When orthorhombic NiMgO2 [Pmmm, orthorhombic] is calculated with DFT (PBEsol), the CBM effective mass is 1.04 m_e.